crystal	system	theory	remark	Si–N distance for the scissile bond (attacked to departing atom) [Å]	Si–H distance (attacked atom to the molecule's attacking atom) [Å]	distance d(H–H) between the molecule's attacking atom and the atom being transferred [Å]	distance of the transferred hydrogen atom from the leaving nitrogen atom [Å]
Hf2Si2O5N2 in non-crystalline form	reaction Si-N + H2 → Si-H + H-N of one molecule with one Si-N bond, at one 1.71 Å bond picked for a low transition state, with the attacked Si bonded to 2 O and 2 N, and the leaving N to 1 Si and 3 Hf at angles of 84°, 123° and 134° to the bond, in the product	r²SCAN+rVV10	a learned potential made the glass; other bonds change too; the attacked bond doesn't fully break	1.81	1.74	3.12	1.04